- Zn2WMoN4 (#187), (11-20) slab, slab thickness = 4.3 Å: r²SCAN+SOC work function 4.14 eV
- Sc3RuCo2Sn3 (#189): DFT (PBEsol) magnetic moment 0.02 μB/atom
- Ag3Ni3TeO8 (#12): hybrid DFT (HSE06) density of states within about 0.4 eV of the Fermi level 0.093 states/eV per atom, largest spin moment on one atom 1.708 μB
- monoclinic AlNbO4 (C2/m): M05 calculated widest gap near the Fermi level 6.158 eV, calculated gap between filled and empty levels 6.158 eV
- CsCl2 (#139), (100) slab, slab thickness = 9.4 Å: hybrid DFT (HSE06) electron affinity 3.01 eV
- Zr3PdCu2Al3 (#157), neutral antisite Zr on the Cu sublattice, 27-atom cell, chemical potentials of the pure elements: r²SCAN+rVV10 formation energy 2.74 eV
- La2AgCu (#31), (010) slab, slab thickness = 7.5 Å: hybrid DFT (HSE06) calculated band gap 0.00 eV
- Hf2SnGeO8 (#35), Ti atom occupying a Sn lattice site, 1/4 substitution: PET-OMAD-S (machine-learned potential) substitution energy -4.23 eV
- MgSn2Sb2 (Cmc21), (100) surface, 4.7 Å film: hybrid DFT (HSE06) calculated smallest direct gap 0.733 eV
- Hf2TiIrO8 (#35), (010) slab, slab thickness = 10.1 Å: hybrid DFT (HSE06) calculated band gap 0.00 eV
- Ge7Si5 (Pm), neutral Ge-on-Si antisite (site 1 of 5), 24-atom cell, Ge-rich: MS0 (remark: doubtful: it includes the strain energy of another functional's geometry) formation energy 0.00 eV
- Ag6SnSb (#123): DFT (PBEsol) volume 18.4 Å³/atom